DFT results

According to GGA-PBEsol, Nb_Sc (next to 12 Al, 1 La and 3 Sc) in Al8Sc3La in P3m1, No. 156 (1 out of 9) has an electronic density of states near the Fermi level (within about 0.4 eV) of 0.556 states/eV per atom.
At the r²SCAN level, Zr_Ti (14-fold site) in omega-phase titanium (1 out of 36) shows a lattice parameter along the a axis of 4.583 Å, a length of lattice vector c of 2.838 Å, a mean dopant–neighbour distance over the 14 closest atoms of 3.014 Å and a volumetric strain based on volume per atom of 1.171 %.
At the GGA-PBEsol level, P_S in α-nickel sulphide (8.33% P-doped, under -1.5% (0001) epitaxial strain) shows a lattice parameter along the a axis of 3.355 Å, a length of lattice vector c of 5.148 Å, a mean dopant–neighbour distance over the 6 closest atoms of 2.265 Å and a volumetric strain based on volume per atom of -0.131 %.
According to LDA, VZrHfSe6 in R3, No. 146 has a magnetization M of 0.12 μ_B/atom.
According to r2SCAN+D3(BJ)-ATM, Sb_Sn (4-fold site) in Sn3GaZn4Sr2 in P-4m2, No. 115 (1 out of 12) (remark: doubtful: it includes the strain energy of another functional's geometry) has a substitutional energy of -0.06 eV.
At the HSE level, Cu_i^{×} in CuSbSnS4 in Imma, No. 74 (28-atom cell, μi = μi(pure element)) (remark: doubtful: it includes the strain energy of another functional's geometry) shows an E_f of 0.43 eV.
At the LDA level, a 2D form of ordered PtSe1.4Te0.6 in Cm, No. 8 (2 layers thick) (remark: doubtful) shows a WF of 5.22 eV.
At the rVV10 level, Zr_Al^{×} in Al3Cu2PdZr3 in P31m, No. 157 (27-atom supercell) shows an electronic density of states near the Fermi level (within about 0.4 eV) of 0.649 states/eV per atom.
According to r²SCAN, Nb_Ti (14-fold site) in AlInCu2Pt2Ti2 in P-4m2, No. 115 (1 out of 8) has an electronic density of states near the Fermi level (within about 0.4 eV) of 0.362 states/eV per atom.
According to GGA-PBEsol, Mg_Li in LiCs2PO4 in Cmc2_1, No. 36 (1 out of 4) has a total magnetic moment per cell of 1 μ_B and a highest spin magnetic moment among all atomic sites of 0.045 μ_B.
At the GGA-PBEsol level, v_Mn^{×} in MnLiCsTe2 in I-4m2, No. 119 (45-atom supercell) (remark: not the ground state) shows a total magnetic moment per cell of 38 μ_B and a highest spin magnetic moment among all atomic sites of 4.267 μ_B.
At the rMS-RPBEl level, PtPdSi2 in Pmn2_1, No. 31 shows an atomic volume of 14.8 Å³ per atom.